triclinic ordered Ga₀.₅Al₀.₅As (P1, #1), neutral Ga interstitial, 24-atom cell, from the pure elements by r²SCAN (remark: doubtful) => defect formation enthalpy ΔH_f 3.29 eV